DFT results

gaseous La(NH2)(OEt)2, name: amidodiethoxolanthanum by ωB97X-D3(BJ) → La–N separation 2.316 Å, La–O distance (center to ligand) 2.193 Å, angle N-La-O 114 °, O–La–O angle 121 °